At the rev-vdW-DF2 level, a bilayer of HfSSe (S-Hf-Se from the bottom) on HfSe2 in AbC BcA stacking (sites lettered from the bottom, anions in capitals, strained to a common lattice) (remark: not checked against measurements) shows an E_VBM − E_vac (top side) of -5.635 eV and a vacuum-aligned CBM (top-side vacuum reference) of -5.346 eV.

At the HSE level, interstitial O near the interface of amorphous HfO2 on amorphous SiO2 (2.1 Å into the amorphous HfO2 from interface 2, bonded to 1 Hf + 1 Si at charge 0, bonded to 2 Hf + 1 Si at charge -2) (remark: one site in one model; the defect moves or rebonds away from this site) shows a net magnetic moment (spin only) in charge state 0 of 0.00 Bohr magnetons, a shortest interatomic distance from the O atom to a bonded neighbour, Si, charge state 0 of 1.624 Å and an IAO atomic charge of O for the defect in charge state 0 of -0.82 e.

At the r²SCAN on PBEsol geometries level, antimony atoms randomly occupying rhodium lattice sites in cubic Rh [Fm-3m] (2.9 per 100 lattice sites) shows an approximate relative contribution of rhodium to the PDOS at E_F of 100 % and an approximate relative contribution of antimony to the PDOS at E_F of 0.0 %.

According to HSE, the silicon–vacancy complex (Si_{Al}–V_{N}) in 2H-AlN (net spin 0 μB at charge 0 and 1 μB at charge -1) (remark: such energies were too low in their lab check) has a vertical emission energy for radiative electron capture at charge state 0 of 0.05 eV, a vertical photoionisation energy for electron release from charge state -1 of 1.65 eV, a vertical emission energy for radiative capture of a hole by the defect in charge state -1 of 3.94 eV and an E_abs for hole photoemission to the valence band from q = 0 (vertical) of 5.54 eV.

At the r²SCAN level, an In atom (bonded to 5 O at 2.05 to 2.47 Å) in amorphous InGaZnO_x (In/Ga/Zn molar ratio 3/1/1) (defect-free, quenched sample 7) (remark: such values missed their lab check, which had only other elements; a learned potential made the glass) shows a ¹¹⁵In NQCC (C_Q) of -328 MHz and a quadrupolar asymmetry of 0.52.

At the G0W0@ωB97X-D3(BJ)//ωB97X-D3(BJ) level, gaseous BH2(NHtBu) (name: (tert-butylamino)borane) shows a binding energy of the occupied level numbered 13 from the HOMO, degenerate sets counted once of 19.1 eV.

According to rev-vdW-DF2, an ordered monolayer of the thiol C11H24S (R-SH → RS* + H*, R = undecyl, H* on a surface anion) on clean rutile SnO2(110) slab (2.33 molecules per nm², 1 per cell) (remark: this kind of calculation missed its lab check; sensitive to the slab's thickness; such tilts were far too large) has a chain tilt with respect to the substrate normal of 66 deg.

According to r²SCAN, tungsten replacing hafnium (W_{Hf}) in monoclinic HfO2 (remark: the spin is unsure) has an unpaired electron count at charge -3 of 1 and an unpaired electron count at charge -4 of 0.0.

At the HSE06 ΔSCF on r²SCAN geometries level, the oxygen–silicon complex (O_{C}–Si_{C}) in 4H-CSi (4H polytype, charge +2, on the C site with 4 Si at 1.88 to 1.90 Å and the C site with 4 Si at 1.89 Å, atom: Si with 4 Si at 2.14 to 2.18 Å, part of the defect) (remark: such values missed their lab check; the frozen core may make Si's shifts 10 to 20% too large) shows a ΔE_B(Si 2p) relative to the perfect-crystal Si site average of -2.14 eV.

According to HSE06 at r²SCAN's lattice, the germanium–silicon complex (Ge_{Al}–Si_{Al}) in alpha-Al2O3 [R-3c] (charge -2, C3 symmetry) has an interatomic distance d_Si–O from the defect Si, averaged over 3 adjacent O atoms of 1.629 Å.

At the r²SCAN+rVV10 level, a freestanding (011)-oriented Hf0.5Zr0.5O2 thin film 4 cation layers thick, cut from the ferroelectric orthorhombic Pca2_1 phase (polar axis c, Hf and Zr in alternate planes, with 3 H2O taken up on each face and 1 × (H⁺ taken off on the positive face and H⁺ added on the negative face) per 37 Å² cell) (remark: not checked against measurements) shows an E_surf (mean of both faces, relative to the crystal and free H2O at 0 K) of -0.11 J m-2 and a total energy referenced to the bulk monoclinic (P21/c) crystal and isolated H2O molecules at T = 0 K of -28.0 meV per cation.

At the r²SCAN level, defect complex V_O + 2 H near the heterointerface of an amorphous Al2O3 film on amorphous SiO2 (0.5 Å into the amorphous SiO2 from interface 1) (remark: one site in one model; shallow levels aren't counted; the passivant doesn't stay bonded at the defect; includes a wider rearrangement of the stack) shows a q(E_F = E_VBM), a-Al2O3 of 4 e and a q at E_F = E_CBM of amorphous Al2O3 of -2 e.

According to DD-r²SCAN, nitrogen replacing oxygen (N_{O}) in hexagonal La2O3 [P-3m1] (net spin 0 μB at charge +1 and 1 μB at charge 0, in a metastable form at charge 0) (remark: one charge is never the lowest (negative U); such values missed their lab check) has a reorganization energy in charge state +1, from the optimized geometry of charge state 0 of 1.16 eV, a Huang–Rhys S of the final charge state +1 after a vertical transition at the geometry of charge state 0 of 47, a ħω_eff, charge state q = +1, along the +1/0 configuration coordinate of 20 meV, a reorganization energy in charge state 0, from the optimized geometry of charge state +1 of 1.14 eV, a Huang–Rhys S of the final charge state 0 after a vertical transition at the geometry of charge state +1 of 46 and a ħω_eff, charge state q = 0, along the +1/0 configuration coordinate of 20 meV.

According to DD-PBE0 on HSE06 geometries, interstitial Ir in zinc-blende GaAs [F-43m] (charge +2, spin 1/2, about Cs symmetry, nucleus: As with 1 Ir at 2.44 Å and 3 Ga at 2.48 Å, 2.44 Å from the atom with the most spin) (remark: the isotropic part lacks core polarization) has a ⁷⁵As isotropic hyperfine coupling constant a_iso of 106 MHz and an axial component T of the As-75 hyperfine tensor (A∥ = a_iso + 2T) of 39.8 MHz.

At the HSE06+D3(BJ)//r²SCAN+rVV10 level, a 4-atom tungsten cluster on the bare (110) surface of rutile TiO2 (unreacted with the surface) (remark: the same calculation in r2SCAN+rVV10 missed its lab check; the program warned about an electronic state; depends on the slab's thickness) shows a heaped or upright minus flat-lying energy difference of 0.30 eV.

At the r²SCAN with HSE06 band edges level, Ca on B's site in cubic BAs [F-43m] (with the pure elements as reservoirs) (remark: not converged with the cell's size; not checked against measurements) shows a defect formation energy E^f for a mid-gap Fermi level of 4.53 eV and a ground-state defect charge for E_F − E_V = E_g/2 of -1 e.